Calculated properties

formula & space group & case & method & calculated band gap [eV] \\
\hline
V2W5 & C2/m & (001) surface, 20.6 Å film & PBEsol & 0.00 \\
Zr₂Ni₄ZnAl (10-10) & P-3m1 & 14.1 Å film & HISS & 0.00 \\